ScIn3Se6 [No. 6]; r2SCAN+rVV10; mean atomic volume: 27 Å3/atom
K2CdO(O2) [No. 9]; derived from G₀W₀@HSE06; G₀W₀ quasiparticle gap opening relative to HSE06: 1.46 eV